(Y, Al) co-substituted perovskite BaTiO3 (2 Y on Ba sites and 2 Al on Ti sites per 8 formula units), single SQS, zero stress, space group Cm, pseudocubic a ≤ b ≤ c by r2SCAN+rVV10 (remark: not checked against measurements; the cell is polar, so this may be a frozen ferroelectric's response; includes local shifts around the defects) -> ionic dipole moment per unit volume from formal charges 24.5 μC cm⁻²
anatase TiO2 co-doped with 2 In and 1 W on Ti sites per 16 formula units, minimum-energy configuration among those examined, symmetry C2, at zero applied stress, ideal anatase axes ordered a ≤ b by DFT (PBEsol) (remark: not checked against measurements; the cell is polar, so this may be a frozen ferroelectric's response; includes local shifts around the defects) -> ionic dipole moment per unit volume from formal charges 2.1 μC cm⁻²
SrZrO3 perovskite (2 Er_Zr + 1 O vacancy per 8 f.u.), lowest-energy configuration found, zero stress, space group Pm, pseudocubic axes with a ≤ b ≤ c by r2SCAN+rVV10 (remark: not checked against measurements; the cell is polar, so this may be a frozen ferroelectric's response; includes local shifts around the defects) -> ionic dipole moment per unit volume from formal charges 3.0 μC cm⁻²
Bi-substituted BaZrO3 perovskite (2 Bi replacing Ba, 1 Ba vacancy, 8-f.u. cell), most stable configuration found, fully relaxed, P4mm symmetry, pseudocubic a ≤ b ≤ c by DFT (PBEsol) (remark: not checked against measurements; the cell is polar, so this may be a frozen ferroelectric's response; includes local shifts around the defects) -> ionic dipole moment per unit volume from formal charges 27.1 μC cm⁻²